DFT results

| formula | space group | functional | remark | ΔE_f [eV atom⁻¹] |
|---|---|---|---|---|
| rhombohedral ordered Ga0.5Al0.5As0.25Sb0.75 | R3m | DFT (LDA) | doubtful: it includes the strain energy of another functional's geometry | -0.2 |
| orthorhombic Sc-Cd compound Sc2Cd | Cmcm | PET-OMat-S (machine-learned potential) | - | -0.2 |
| triclinic ordered In0.5Ga0.25Al0.25Sb0.25As0.75 | P1 | r2SCAN+SOC | doubtful: it includes the strain energy of another functional's geometry | -0.4 |
| trigonal scandium zirconium nitride (ScZr2N3) | P-3m1 | PET-OMat-S (machine-learned potential) | - | -1.9 |
| SrCd2O3 | P-3m1 | WC | - | -1.6 |
| orthorhombic ordered Ga0.2In0.8N | Imm2 | DFT-PBEsol | - | -0.1 |
| rhombohedral HfSH2 | R3m | RPA@r2SCAN | - | -1.0 |
| tetragonal In2BPSb2 | I-4m2 | DFT-PBEsol | - | 0.2 |
| cubic Y-Zr-In-Ga compound YZrInGa | F-43m | SOGGA | - | -0.4 |
| Ca4HfGe3O12 | P-1 | DFT (LDA) | doubtful: it includes the strain energy of another functional's geometry | -3.0 |
| monoclinic gadolinium copper silver oxide (Gd3Cu2AgO6) | C2/m | DFT-PBEsol | - | -2.3 |
| monoclinic Ba2N2F | C2/c | DFT (r2SCAN) | - | -1.7 |
| monoclinic cobalt tin silicide (CoSnSi) | P2_1/m | DFT (r2SCAN) | - | -0.1 |
| trigonal magnesium lead selenide (MgPb2Se3) | P-3m1 | SevenNet-l3i5 (machine-learned potential) | - | -0.8 |
| Y3NO3 | R-3m | DFT-PBEsol | - | -3.0 |
| tetragonal Zn2AsI | I-42d | DFT (r2SCAN) | - | -0.5 |